rhombohedral Cr$_2$GeC (chromium germanium carbide) (space group R$\bar{3}$m, #166) | r2SCAN meta-GGA | reflectance at a wavelength of 450 nm: 50 % | reflectance at a wavelength of 550 nm: 52 % | reflectance at a wavelength of 633 nm: 57 % | reflectance at a wavelength of 650 nm: 58 %
tetragonal Y$_2$InGa$_9$ (space group P4/mmm, #123) | r2SCAN meta-GGA | reflectance at a wavelength of 450 nm: 79 % | reflectance at a wavelength of 550 nm: 81 % | reflectance at a wavelength of 633 nm: 81 % | reflectance at a wavelength of 650 nm: 81 %